At the HISS level, Zn replacing Al near the interface of an amorphous Al2O3 layer on amorphous InGaZn4O7 (distance to interface 2 = 5.1 Å, in a-Al2O3, O coordination number 5) (remark: one site in one model; a metastable level in HSE06; the same calculation in HSE06 missed its lab check) shows an Et − Ev (0/-1), a-InGaZn4O7 of 1.37 eV. At the DFT-HSE06 level, C on O's site with added H near the interface of amorphous HfO2 on amorphous InGaZn4O7 (0.2 Å into the amorphous HfO2 from interface 1) (remark: one site in one model; one charge is only metastable; the glass itself may hold the carrier; the passivant doesn't stay bonded at the defect; includes a wider rearrangement of the stack; this method missed its lab check) shows an Et − Ev (+5/+1), a-InGaZn4O7 of 2.97 eV and an Et − Ev (+3/+2), a-InGaZn4O7 of 3.25 eV.